Calculated properties

## Cu3WSe4 in P-43m, cubic
r²SCAN results
plasma frequency: 1.07 eV
root mean square (RMS) electron velocity on the Fermi surface: 1.39 ×10⁵ m/s
ρλ: 62.7 ×10⁻¹⁶ Ω m²
charge-current spin polarization Pj: 100 %

## Sc6HfIn in P4/mmm, tetragonal
r²SCAN results
σ_abs/V for a small spherical nanoparticle in water at λ = 400–700 nm: 21 μm²/μm³
σ_abs/V for a small spherical nanoparticle in water at λ = 700–1350 nm: 5.3 μm²/μm³

## Cs3Cu2MnBr8 in P-3m1
r²SCAN+U+rVV10 results
net magnetic moment μ: 0.29 Bohr magnetons per atom

## ZnSeBr in P2/m, monoclinic
r²SCAN+rVV10 results
smallest selenium–selenium separation d_min: 2.40 Å
dNN(Zn–Br): 2.44 Å

## Au4ZnBi in P4/mmm
r²SCAN results
density of states at the Fermi energy including spin-orbit interaction: 0.30 per eV per atom

## TiNbAu in P4/nmm, tetragonal
r²SCAN results
compression modulus: 160 GPa

## Pd5AlGe in P4/mmm, tetragonal
r²SCAN results
optical reflectivity R at 450 nm: 62 %
optical reflectivity R at 550 nm: 65 %
optical reflectivity R at 633 nm: 65 %
optical reflectivity R at 650 nm: 64 %

## CaPd5Sb2 in Immm, orthorhombic
r²SCAN results
Ca 3d partial density of states at the Fermi level per eV per Ca atom: 0.33
Pd 4d partial density of states at the Fermi level per eV per Pd atom: 0.45
Sb 5s partial density of states at the Fermi level per eV per Sb atom: 0.050
Sb 5p partial density of states at the Fermi level per eV per Sb atom: 0.73

## Na3TlIn2Br6 in C2/m, monoclinic
r²SCAN+rVV10 results
me*: 0.57 m_0

## K2LiSbO4 in I-4, tetragonal
r²SCAN results
in-plane (ab) electron effective mass: 0.58 m_0
effective electron mass in the c direction: 0.50 m_0

## LaCoPO in P4/nmm
r²SCAN results
main component Vzz of the EFG tensor at La: 0.69 ×10²¹ V/m²
lanthanum electric field gradient (EFG) asymmetry parameter: 0.00
unsigned quadrupole coupling constant (QCC) of La: 3.42 MHz
highest zero-field quadrupole resonance frequency of the La nuclei: 0.733 MHz
main component Vzz of the EFG tensor at Co: -4.16 ×10²¹ V/m²
cobalt electric field gradient (EFG) asymmetry parameter: 0.00

## Mg2AlSbO6 in R3, rhombohedral
r²SCAN results
Pugh's ratio B/G: 1.69
speed of longitudinal sound waves: 8.45 km/s
transverse speed of sound: 4.86 km/s
mean acoustic wave velocity: 5.40 km/s
Debye temperature (ΘD): 746 K
minimum lattice contribution to the thermal conductivity: 2.2 W m⁻¹ K⁻¹

## NaBaPuCl6 in P-31c, trigonal
r²SCAN+rVV10 shifted to the HSE06 gap results
direct optical absorption onset E_onset at 1 μm⁻¹: 5.99 eV
calculated onset–gap separation (E_onset − E_gap): 2.28 eV
direct optical absorption onset E_onset at 10 μm⁻¹: 6.26 eV
absorption coefficient at 589 nm from direct transitions: 0.00 per μm
ideal PCE at 0.5 μm absorber thickness (direct transitions only): 0.0 %

## LaMgAgGe2 in I-4m2
r²SCAN results
unsigned quadrupole coupling constant (QCC) of Ge: 48.3 MHz
highest zero-field quadrupole resonance frequency of the Ge nuclei: 7.76 MHz

## MgHf2Zr3N6 in C2/m, monoclinic
r²SCAN results
Hf 5d partial density of states at the Fermi level per eV per Hf atom: 0.32
Zr 4d partial density of states at the Fermi level per eV per Zr atom: 0.55
N 2p partial density of states at the Fermi level per eV per N atom: 0.097

## Cs2Na2ThSe4 in C2/m
r²SCAN+rVV10 results
me*: 0.87 m_0

## Cu3Ni2RhO6 in C2/m, monoclinic
r²SCAN+U results
main component Vzz of the EFG tensor at Ni: 0.55 ×10²¹ V/m²
nickel electric field gradient (EFG) asymmetry parameter: 0.14
unsigned quadrupole coupling constant (QCC) of Ni: 2.16 MHz
highest zero-field quadrupole resonance frequency of the Ni nuclei: 1.08 MHz
main component Vzz of the EFG tensor at Rh: -4.63 ×10²¹ V/m²
rhodium electric field gradient (EFG) asymmetry parameter: 0.32

## CeBi2Cu2O4S2 in I4/mmm
r²SCAN results
main component Vzz of the EFG tensor at S: -1.73 ×10²¹ V/m²
sulfur electric field gradient (EFG) asymmetry parameter: 0.06
unsigned quadrupole coupling constant (QCC) of S: 2.90 MHz
highest zero-field quadrupole resonance frequency of the S nuclei: 1.45 MHz

## C18H38Cl4CrO4Zn2 in P-1, triclinic
r²SCAN+rVV10 results
splitting between the top valence band and the next same-spin band: 1.04 eV
absolute VBM↑–VBM↓ separation: 2.29 eV

## Li2AgSn in Fm-3m, cubic
r²SCAN results
optical dielectric constant (real part, 633 nm): -2.1
imaginary permittivity ε″ at 633 nm: 13

## Sr6Mg2P in P2_1/c, monoclinic
r²SCAN results
dNN(Sr–P): 2.96 Å
dNN(Sr–Mg): 3.61 Å

## CrPd14Te in P4/mmm, tetragonal
r²SCAN results
magnitude of the spin contribution to the chromium magnetic moment in the presence of SOC: 3.39 μB
total spin magnetization with SOC: 2.82 μB per formula unit

## Mg3Bi in I4/mmm
r²SCAN results
σ_abs/V for a small spherical nanoparticle in water at λ = 400–700 nm: 12 μm²/μm³
σ_abs/V for a small spherical nanoparticle in water at λ = 700–1350 nm: 3.9 μm²/μm³

## CsKUCl6 in P-31c, trigonal
r²SCAN+U results
opposite-spin valence band edge below the VBM: 1.57 eV
opposite-spin conduction band edge above the CBM: 0.90 eV